Compound, Method, Remark, log10(kf/s⁻¹) at 200 °C, log10(kf/s⁻¹) at 300 °C, log10(kf/s⁻¹) at 400 °C, "log10 of the reverse rate constant in s⁻¹ at 300 °C, per site at unit coverages"
dissociation step *CHCHCCHCHCHCO → *CHCHCHCCHCH + *CO on the (100) facet of Rh, harmonic transition-state theory on rev-vdW-DF2, this method missed its lab check on barriers, 4.4, 6.1, 7.2, 1.7